{"formula": "α-Cs2CdI4", "sg": "P21/m", "xc": "r2SCAN+rVV10", "bulk modulus [GPa]": 10}
{"formula": "hexagonal Pt3Pd2La", "sg": "P6/mmm", "xc": "r²SCAN", "states at the Fermi level [per eV per atom]": 0.74}
{"formula": "Cs3Rb2TlCl6", "sg": "C2/m", "xc": "r2SCAN+rVV10", "elastic constant (C46) [GPa]": -3.9}
{"formula": "monoclinic CeSbOS2", "sg": "P2_1/m", "xc": "r2SCAN+rVV10", "magnetisation [T]": 0.092, "spin polarisation at Fermi level [%]": 88}
{"formula": "tetragonal In5PtSr", "sg": "P4/mmm", "xc": "r²SCAN", "mean Bader basin volume (Sr) [Å³]": 18.5, "mean Bader basin volume (Pt) [Å³]": 26.0, "mean Bader basin volume (In) [Å³]": 25.9}
{"formula": "monoclinic V2HfO6", "sg": "C2/m", "xc": "r2SCAN+U", "distance to the next valence band of its spin [eV]": 0.01}
{"formula": "triclinic C14H28N2O4", "sg": "P-1", "xc": "r2SCAN+rVV10", "gap slope with pressure [meV/GPa]": -33.0, "calculated gap slope with log volume [eV]": 0.45, "calculated least direct gap slope with log volume [eV]": 0.46, "hydrostatic bulk modulus [GPa]": 13.7}
{"formula": "monoclinic Ag2K3CsSb2", "sg": "Pm", "xc": "HSE", "calculated band gap [eV]": 1.59}